PBEsol run on LuInOS [Cmme] finished: V/N = 18.7 Å3/atom
PET-OMAD-S (machine-learned potential) run on Ba2Pt [R-3m] finished: lowest Γ-point phonon frequency excluding acoustic modes (imaginary reported as negative) = 55.85 1/cm
PET-OMat-S (machine-learned potential) run on Mo3CuAl2 [P2/m] finished: heat of formation = -0.01 eV/atom
r²SCAN run on Pd2Ge [I4/mmm] finished: product of resistivity and electron mean free path in the ab plane = 16.11 10⁻¹⁶ Ω m², ρλ figure of merit for c-axis transport = 7.001 10⁻¹⁶ Ω m², relative energy E_rel (reference: P-62m structure) = 81.08 meV/atom
MACE-MPA-0 (machine-learned potential) run on CaNiAlSi2 [I-4m2] finished: bulk modulus = 106 GPa
HSE12s run on PbBrI [R-3m], (0001) biaxial strain, ε = +2% finished: calculated electronic band gap = 2.83 eV
PBEsol run on barium aluminum tantalate (Ba2AlTaO6) [Fm-3m] (remark: without LO-TO splitting) finished: maximum zone-center phonon frequency (no LO-TO splitting) = 780 1/cm
rVV10 run on VF2Cl2 [P2/c], at p = 4.5 GPa finished: lowest Γ-point phonon frequency excluding acoustic modes (imaginary reported as negative) = 84.68 1/cm
revPBE0 run on KYSSe [R3m] finished: calculated minimum direct energy gap = 4.569 eV
PBEsol run on Y2NbVO8 [I-4] (remark: doubtful: the cell and its end members may not have kept one structure) finished: YNbO4–YVO4 mixing energy (I41/a endmembers as reference) = 6.911 meV/atom
PBEsol run on Li2TaNbO6 [Amm2], (001) biaxial strain, ε = +1% finished: V/N = 14.0 Å3/atom
r²SCAN run on Rb2NaRhI4Br2 [C2/m] finished: V/N = 38.5 Å3/atom
HSE06 run on InAl4Sb5 [I-4] finished: unit-cell parameter a = 9.863 Å, cell length c = 6.242 Å, ρ = 4.548 g/cc, average nearest-neighbour interatomic distance = 2.686 Å
PBEsol+D3(BJ) run on Ga2AlNP2 [I-4m2], (001) biaxial strain, ε = -3.6% finished: calculated minimum direct energy gap = 0.313 eV
r²SCAN run on Ba3Fe2S6 [I4/mmm] (remark: not the ground state) finished: density of states within about 0.4 eV of the Fermi energy = 0.407 states/eV per atom, spin polarisation of the electronic states near the Fermi level = -70.43 %, maximum local spin moment = 3.627 μ_B
PBEsol run on Mg2Sc2N2SO [I4/mmm] (remark: doubtful: two programs disagree under PBEsol) finished: average high-frequency dielectric constant = 8.792, mean long-wavelength refractive index = 2.965